First-principles data

We ran r2SCAN meta-GGA on a (11-20)-oriented V8WGe surface (R-3m) and found that its surface energy is 2.49 J/m2.
We ran r2SCAN meta-GGA on La2PtO5 (C2/m) and found that its density is 8.03 g/cm³, its energy above competing phases is 22 meV/atom and its cohesive energy is 6.07 eV/atom.